Computed values

Formula	Case	Method	Remark	Result
gaseous MoHF3	name: trifluorohydridomolybdenum	G0W0@ωB97X-D3(BJ)//ωB97X-D3(BJ)	not checked against measurements	binding energy of occupied level 7 (counted from the highest, with levels of like energy grouped) 16.9 eV; binding energy of occupied level 8 (counted from the highest, with levels of like energy grouped) 36.4 eV; binding energy of occupied level 9 (counted from the highest, with levels of like energy grouped) 37.2 eV
gaseous Zr(vinyl)(OMe)3	name: trimethoxo(vinyl)zirconium	G0W0@ωB97X-D3(BJ)//ωB97X-D3(BJ)	not checked against measurements	binding energy of occupied level 7 (counted from the highest, with levels of like energy grouped) 14.8 eV; binding energy of occupied level 8 (counted from the highest, with levels of like energy grouped) 15.1 eV; binding energy of occupied level 9 (counted from the highest, with levels of like energy grouped) 15.3 eV; binding energy of occupied level 10 (counted from the highest, with levels of like energy grouped) 15.4 eV; binding energy of occupied level 11 (counted from the highest, with levels of like energy grouped) 15.4 eV; binding energy of occupied level 12 (counted from the highest, with levels of like energy grouped) 17.9 eV
gaseous PMe2(OiPr)	name: isopropoxydimethylphosphine	G0W0@ωB97X-D3(BJ)//ωB97X-D3(BJ)	-	binding energy of occupied level 7 (counted from the highest, with levels of like energy grouped) 13.4 eV; binding energy of occupied level 8 (counted from the highest, with levels of like energy grouped) 14.0 eV; binding energy of occupied level 9 (counted from the highest, with levels of like energy grouped) 14.7 eV; binding energy of occupied level 10 (counted from the highest, with levels of like energy grouped) 15.2 eV; binding energy of occupied level 11 (counted from the highest, with levels of like energy grouped) 15.6 eV; binding energy of occupied level 12 (counted from the highest, with levels of like energy grouped) 16.0 eV
gaseous AsHBr2	name: dibromoarsine	G0W0@ωB97X-D3(BJ)//ωB97X-D3(BJ)	-	binding energy of occupied level 7 (counted from the highest, with levels of like energy grouped) 19.9 eV
gaseous HfI(NMe2)	name: (dimethylamido)iodohafnium	G0W0@ωB97X-D3(BJ)//ωB97X-D3(BJ)	not checked against measurements	binding energy of occupied level 7 (counted from the highest, with levels of like energy grouped) 14.4 eV; binding energy of occupied level 8 (counted from the highest, with levels of like energy grouped) 15.6 eV; binding energy of occupied level 9 (counted from the highest, with levels of like energy grouped) 16.2 eV; binding energy of occupied level 10 (counted from the highest, with levels of like energy grouped) 20.4 eV; binding energy of occupied level 11 (counted from the highest, with levels of like energy grouped) 20.4 eV; binding energy of occupied level 12 (counted from the highest, with levels of like energy grouped) 23.4 eV
gaseous TiMeF	name: fluoro(methyl)titanium	G0W0@ωB97X-D3(BJ)//ωB97X-D3(BJ)	not checked against measurements	binding energy of occupied level 7 (counted from the highest, with levels of like energy grouped) 14.0 eV; binding energy of occupied level 8 (counted from the highest, with levels of like energy grouped) 14.5 eV; binding energy of occupied level 9 (counted from the highest, with levels of like energy grouped) 21.4 eV; binding energy of occupied level 10 (counted from the highest, with levels of like energy grouped) 34.6 eV
gaseous LaCl2(SMe)	name: dichloro(methanethiolato)lanthanum	G0W0@ωB97X-D3(BJ)//ωB97X-D3(BJ)	not checked against measurements	binding energy of occupied level 7 (counted from the highest, with levels of like energy grouped) 12.8 eV; binding energy of occupied level 8 (counted from the highest, with levels of like energy grouped) 15.4 eV; binding energy of occupied level 9 (counted from the highest, with levels of like energy grouped) 19.8 eV; binding energy of occupied level 10 (counted from the highest, with levels of like energy grouped) 23.1 eV; binding energy of occupied level 11 (counted from the highest, with levels of like energy grouped) 23.6 eV; binding energy of occupied level 12 (counted from the highest, with levels of like energy grouped) 24.1 eV
gaseous 1,4-C6H4F2	name: 1,4-difluorobenzene	G0W0@ωB97X-D3(BJ)//ωB97X-D3(BJ)	-	binding energy of occupied level 7 (counted from the highest, with levels of like energy grouped) 15.7 eV; binding energy of occupied level 8 (counted from the highest, with levels of like energy grouped) 16.0 eV; binding energy of occupied level 9 (counted from the highest, with levels of like energy grouped) 16.4 eV; binding energy of occupied level 10 (counted from the highest, with levels of like energy grouped) 16.5 eV; binding energy of occupied level 11 (counted from the highest, with levels of like energy grouped) 17.6 eV; binding energy of occupied level 12 (counted from the highest, with levels of like energy grouped) 18.4 eV
gaseous Hf(NH3)	name: amminehafnium	G0W0@ωB97X-D3(BJ)//ωB97X-D3(BJ)	not checked against measurements	binding energy of occupied level 7 (counted from the highest, with levels of like energy grouped) 38.3 eV; binding energy of occupied level 8 (counted from the highest, with levels of like energy grouped) 39.4 eV
gaseous Et2S2	name: diethyl disulfide	G0W0@ωB97X-D3(BJ)//ωB97X-D3(BJ)	-	binding energy of occupied level 7 (counted from the highest, with levels of like energy grouped) 13.5 eV; binding energy of occupied level 8 (counted from the highest, with levels of like energy grouped) 14.0 eV; binding energy of occupied level 9 (counted from the highest, with levels of like energy grouped) 15.0 eV; binding energy of occupied level 10 (counted from the highest, with levels of like energy grouped) 15.6 eV; binding energy of occupied level 11 (counted from the highest, with levels of like energy grouped) 16.1 eV; binding energy of occupied level 12 (counted from the highest, with levels of like energy grouped) 18.4 eV
gaseous GeCl2Br2	name: dibromodichlorogermane	G0W0@ωB97X-D3(BJ)//ωB97X-D3(BJ)	-	binding energy of occupied level 7 (counted from the highest, with levels of like energy grouped) 14.4 eV; binding energy of occupied level 8 (counted from the highest, with levels of like energy grouped) 14.6 eV; binding energy of occupied level 9 (counted from the highest, with levels of like energy grouped) 18.3 eV
gaseous WF6(NMe3)	name: hexafluoro(trimethylamine)tungsten	G0W0@ωB97X-D3(BJ)//ωB97X-D3(BJ)	not checked against measurements	binding energy of occupied level 7 (counted from the highest, with levels of like energy grouped) 14.5 eV; binding energy of occupied level 8 (counted from the highest, with levels of like energy grouped) 14.9 eV; binding energy of occupied level 9 (counted from the highest, with levels of like energy grouped) 15.2 eV; binding energy of occupied level 10 (counted from the highest, with levels of like energy grouped) 15.4 eV; binding energy of occupied level 11 (counted from the highest, with levels of like energy grouped) 15.8 eV; binding energy of occupied level 12 (counted from the highest, with levels of like energy grouped) 16.7 eV